Computed values

## shorted metal-ferroelectric-metal structure of Pca2_1 Hf0.5Zr0.5O2(001) with Nb(110) as top and bottom electrodes, 8 cation planes thick, ordered alloy, bcc Nb strained to fit the film, abrupt single-domain model, polarization counted from cubic fluorite, polarized from bottom to top, with one O moved from the film's outermost layer into the electrode at the bottom interface, one per 79 Å², neutral cell
PBEsol with a finer k-mesh on r2SCAN+rVV10 geometries results
remark: the same calculation in r2SCAN+rVV10 missed its lab check
O transfer energy from the film into the electrode: 0.90 eV

## Ruddlesden-Popper phase Ca5Hf4O13, sp. gr. Cmc21, zero external stress, indexed on the ideal Ruddlesden-Popper cell, b ≥ a
GGA-PBEsol results
remark: not checked against measurements
average bond angle at the anions bridging octahedra: 146.1 degrees
largest cell-angle deviation Δθ_max from 90°: 1.8 degrees

## perovskite superlattice with BaTiO3 and BaSnO3 layered parallel to the (110) plane, 3 and 1 cation planes in turn, stress-free, space group Pmm2, pseudocubic axes a ≤ b, single domain at 0 K and fixed strain
r2SCAN+rVV10 with PBEsol's Born charges and ε∞ results
remark: this method missed its lab check; the cell is polar, so this may be a frozen ferroelectric's response
relative permittivity perpendicular to the layers, evaluated between ±1 MV/cm: 64.6
induced polarization P_ind (1 MV/cm, E ⊥ layers): 5.63 μC/cm2
volumetric energy density on charging to 1 MV cm⁻¹ perpendicular to the layer planes: 2.77 J/cm³

## cubic O3Y2 (space group No. 206), N_O center, spin-polarized, total moment 2 μB at charge state +3 and 1 μB at charge state +2
HSE06 results
remark: it has rearranged away from the named sites; one charge is never the lowest (negative U); the host also self-traps holes; such barriers missed their lab check, and real ones can be far lower
ΔEb for hole capture, q = +2 (classical, from potential energy curves along the configuration coordinate): 0.00 eV
nonradiative hole capture barrier in the Marcus approximation, charge state +2 before capture: 0.00 eV

## the reaction MoO2Cl2* → MoO2Cl* + Cl* on Mo(321) precovered with 16.2 B per nm², 1.11 nm² cell
rev-vdW-DF2 results
remark: the barrier may be far too high, as the path may not begin at the reactant's lowest pose; the search may have missed a lower arrangement of the layer
Mo-Cl bond length in the transition state (breaking bond): 3.23 Å
transition-state imaginary-mode wavenumber with immobile slab atoms, sign dropped: 102 cm-1
Bader charge on the adsorbate in the transition state (net): -1.36 e
ΔZPE‡ (forward): -0.02 eV

## CH3CHNCH3(ads) on CoSi2(110) with Co/Si termination
optB88-vdW//rev-vdW-DF2 results
remark: the same calculation in rev-vdW-DF2 missed its lab check on binding energies
adsorption Gibbs free energy ΔG_ads(T, p) at T = 200 °C and p = 10 Pa, harmonic approximation: -0.36 eV
adsorption Gibbs free energy ΔG_ads(T, p) at T = 300 °C and p = 10 Pa, harmonic approximation: -0.08 eV
adsorption Gibbs free energy ΔG_ads(T, p) at T = 400 °C and p = 10 Pa, harmonic approximation: 0.19 eV

## NNb2 (space group No. 162), Pd dissolved, rich limits from the elemental reference phases or the onset of spontaneous vacancy formation, neglecting secondary compound phases
r²SCAN results
remark: this method missed its lab check
activation energy for Nb-vacancy-mediated diffusion at equilibrium under Nb-rich conditions, referenced to the most stable site: 5.81 eV
activation energy for Nb-vacancy-mediated diffusion at equilibrium under N-rich conditions, referenced to the most stable site: 4.24 eV

## amorphous oxide with a metal composition of In:Ga:Zn = 1:3:6, Zn atom (bonded to 4 O at 1.98 to 2.03 Å), sample 8, generated by quenching, no defect introduced
HSE06 on r2SCAN geometries results
remark: such values missed their lab check; a learned potential made the glass
⁶⁷Zn C_Q: -15.7 MHz